Simulation summary

Formula; Space group; System; observed; Method; Remark; Result
hexagonal InGaO3; P6_3/mmc; (10-10) surface, thickness t = 5.8 Å; -; MACE-MPA-0+D3(BJ) (machine-learned potential); -; surface energy σ 1.01 J/m2
Cd2SeTe; R3m; -; -; PBEsol; -; average volume per atom 31.2 A^3/atom
6H-ZnS; -; (10-10) surface, thickness t = 7.8 Å; ZnS (phase not stated): electron affinity 3.9 eV (300 K); r2SCAN+D3(BJ)-ATM; -; electron affinity (EA) 4.00 eV
V3RuCo2Si3; Imm2; -; -; PBEsol; -; ΔE_f -0.26 eV atom⁻¹
HfZrTi2S8; P3m1; neutral H_i, simulation box of 36 atoms; -; PBE+D3(BJ); doubtful: the moment doesn't fit the electron count, so bands are partly filled on this k-mesh; "total spin magnetic moment of the cell 0.624 Bohr magnetons; maximum spin magnetic moment on a single atom 0.138 Bohr magnetons"
ZrV2Si6; C222; -; -; PW91; -; density of states N(E) averaged over approximately E_F ± 0.4 eV 0.357 states/eV per atom
MgCdZnO3; P3m1; Cu_Zn, 1 out of 4; -; PBE+U+D3(BJ); -; "total spin magnetic moment of the cell 1 Bohr magnetons; maximum spin magnetic moment on a single atom 0.672 Bohr magnetons"
MgSiN2; P3m1; (11-20) surface, 9.3 Å film; -; PBEsol; -; VBM depth below vacuum 4.71 eV
FePt; -; (110) film, about 11 Å thick ({100} on the underlying cubic axes), with Mn for the outermost Fe; -; PBEsol; -; magnetic moment 1.78 Bohr magnetons per atom
Ge2SSe; -; neutral V_S in a sheet, pure-element reservoirs, 32-atom supercell; -; PBEsol; doubtful; ΔE_f 2.20 eV
CdZnAlGa3O8; R3m; -; -; LDA; -; ΔE_f -2.29 eV atom⁻¹
La2Zn17; R-3m; Hf substituting for La, 1 in 4; -; r2SCAN; -; energy of substitution 1.92 eV
Cs2PdF6; Fm-3m; (110) surface, thickness t = 6.3 Å; -; r2SCAN; -; electron affinity (EA) 4.67 eV
fluorite-type CoSi2; Fm-3m; -; -; PBE; -; "density of states N(E) averaged over approximately E_F ± 0.2 eV 0.343 states/eV per atom; mean Fermi speed 7.456 10⁵ m/s"
In2SeS; -; sheet; -; PBE+D3; doubtful; electron affinity (EA) 4.48 eV
WMoO6; Amm2; sheet, 1 layer; -; rVV10; doubtful; WF 8.68 eV
Ba2CaB2O6; C2/m; (100) surface, 12.6 Å film; -; AM05; doubtful: it includes the strain energy of another functional's geometry; surface energy σ 0.95 J/m2
MnSb2F12; P-1; -; -; LDA; -; effective mass of electrons 0.71 m_0
YScFe4; F-43m; neutral V_Y, pure-element reservoirs, 24-atom supercell; -; PBEsol; -; ΔE_f 3.09 eV
WMn2Sn; Fm-3m; (110) surface, thickness t = 4.3 Å; -; r2SCAN; doubtful; WF 4.50 eV
zinc-blende BeTe; -; (110) surface, thickness t = 6.0 Å; -; PBE; -; electron affinity (EA) 4.29 eV
rutile VO2; P42/mnm; (100) surface, 11.3 Å film; -; LDA; doubtful; shortest interatomic contact 1.714 Å
Ca3Ag3PAs2; P3; neutral V_Ca, simulation box of 27 atoms; -; PBEsol; -; computed HOMO-LUMO gap 0.000 eV
wurtzite SiC; -; (10-10) surface, slab thickness 8.0 Å, H-passivated; -; HSE06@PBE; -; VBM depth below vacuum 5.57 eV